DFT results

Formula & Symmetry & Case & Theory & Result \\
\hline
Ti2Mn3Al & P63/mmc & double counting: fixed, bands: r2scan, kelvin: 600 & r2SCAN+DMFT at 600 K with a fixed double counting, paramagnetic & charge gap of the paramagnetic DMFT solution 0.0 eV; m*/m_band (DMFT) 1.50; largest screened local moment along one axis from paramagnetic DMFT 0.48 μB; highest DMFT-calculated instantaneous local moment along the quantization axis 2.09 μB \\
LiNbFe2P2 & Pmma & - & GGA-PBEsol & theoretical density 6.04 g/cm³; energy relative to competing phases 95 meV/atom; density of states at the Fermi level 0.68 per eV per atom \\